Computed values

formula  space group  functional  result
Au3CuPt  #15  r2SCAN  resistivity times mean free path along worst axis 11.8 ×10⁻¹⁶ Ω m²
CuRu4Ti5  #123  r2SCAN  resistivity times mean free path along worst axis 24.0 ×10⁻¹⁶ Ω m²
BPd4Pt2Y2  #139  r2SCAN  resistivity times mean free path along worst axis 27.0 ×10⁻¹⁶ Ω m²
PtRhY2  #38  r2SCAN  resistivity times mean free path along worst axis 22.2 ×10⁻¹⁶ Ω m²
AsSSb2Sc4  #10  r2SCAN  resistivity times mean free path along worst axis 26.4 ×10⁻¹⁶ Ω m²
AlMn5V4  #123  r2SCAN  resistivity times mean free path along worst axis 18.7 ×10⁻¹⁶ Ω m²; spin polarisation of current 80 %
L10 CuNi  -  r2SCAN  resistivity times mean free path along worst axis 7.19 ×10⁻¹⁶ Ω m²; spin polarisation of current 15 %
Co3Pt12Zn  #123  r2SCAN  resistivity times mean free path along worst axis 9.28 ×10⁻¹⁶ Ω m²; spin polarisation of current 23 %
In4LaSc5  #123  r2SCAN  resistivity times mean free path along worst axis 59.3 ×10⁻¹⁶ Ω m²; spin polarisation of current -5 %
Co2LaMn  #166  r2SCAN  resistivity times mean free path along worst axis 44.7 ×10⁻¹⁶ Ω m²
tetragonal hafnium(II) hydride  -  r2SCAN  resistivity times mean free path along worst axis 18.7 ×10⁻¹⁶ Ω m²
La2Ru4IrB4  Fmmm  r2SCAN  resistivity times mean free path along worst axis 19.8 ×10⁻¹⁶ Ω m²
Ga13Mg3  #38  r2SCAN  resistivity times mean free path along worst axis 11.0 ×10⁻¹⁶ Ω m²
Al5Ba2Ga3  #115  r2SCAN  resistivity times mean free path along worst axis 89.5 ×10⁻¹⁶ Ω m²
La2MnSb4  #115  r2SCAN+rVV10  resistivity times mean free path along worst axis 184 ×10⁻¹⁶ Ω m²; spin polarisation of current -8 %
Ga2Mo5Ti  #115  r2SCAN  resistivity times mean free path along worst axis 23.8 ×10⁻¹⁶ Ω m²
ScHfAu4  P4/mmm  r2SCAN  resistivity times mean free path along worst axis 157 ×10⁻¹⁶ Ω m²
Mn2O6Sc  #162  r2SCAN+U  resistivity times mean free path along worst axis 33.2 ×10⁻¹⁶ Ω m²; spin polarisation of current 100 %
Co3Ge2In  #191  r2SCAN  resistivity times mean free path along worst axis 31.4 ×10⁻¹⁶ Ω m²
AgNiTe4  #10  r2SCAN+rVV10  resistivity times mean free path along worst axis 24.0 ×10⁻¹⁶ Ω m²
AlGe3Ni4Sc2  #115  r2SCAN  resistivity times mean free path along worst axis 16.6 ×10⁻¹⁶ Ω m²
SrAg2SnGe  I4mm  r2SCAN  resistivity times mean free path along worst axis 19.2 ×10⁻¹⁶ Ω m²
IrPd3Y4  #123  r2SCAN  resistivity times mean free path along worst axis 14.0 ×10⁻¹⁶ Ω m²
CrNi6Ti  #187  r2SCAN  resistivity times mean free path along worst axis 19.4 ×10⁻¹⁶ Ω m²
CSb2Ta2  #166  r2SCAN+rVV10  resistivity times mean free path along worst axis 216 ×10⁻¹⁶ Ω m²
CuY2Zn  #123  r2SCAN  resistivity times mean free path along worst axis 14.2 ×10⁻¹⁶ Ω m²
TiSnS3  P21/m  r2SCAN+rVV10  resistivity times mean free path along worst axis 181 ×10⁻¹⁶ Ω m²
Al9Au2Ba3  #71  r2SCAN  resistivity times mean free path along worst axis 42.3 ×10⁻¹⁶ Ω m²
AlAu2BaGa  #129  r2SCAN  resistivity times mean free path along worst axis 35.3 ×10⁻¹⁶ Ω m²
Ti3VZn2  P4/mmm  r2SCAN  resistivity times mean free path along worst axis 59.2 ×10⁻¹⁶ Ω m²
AuLa2Zn  #51  r2SCAN  resistivity times mean free path along worst axis 18.8 ×10⁻¹⁶ Ω m²
AsBiCa4N  #107  r2SCAN+rVV10  resistivity times mean free path along worst axis 48.7 ×10⁻¹⁶ Ω m²